DFT results

Compound, Symmetry, System, Functional, Remark, E_surf [J/m^2]
AgSnBi, "R3̄m, No. 166", "(112̄0) face, 9.0 Å film", HSE06 hybrid DFT, doubtful: it includes the strain energy of another functional's geometry, 0.53